{"compound": "Ta11Mo", "space_group": "Cmmm", "method": "r²SCAN", "volumetric mass density [g/cm³]": 16.15, "average nearest-neighbor distance ⟨d_NN⟩ [Å]": 2.825, "a-axis length [Å]": 4.655, "lattice parameter b [Å]": 13.97, "length of lattice vector c [Å]": 6.597, "average Mo-site bond length (8 nearest neighbors) [Å]": 2.814}
{"compound": "Ru3Co2", "space_group": "I4/mmm", "system": "+2.4% uniaxial strain along [001]", "method": "r²SCAN-L", "density of states N(E) averaged over approximately E_F ± 0.2 eV [states/eV per atom]": 1.321, "spin polarization around the Fermi energy [%]": -7.55, "maximum spin magnetic moment on a single atom [μB]": 1.494}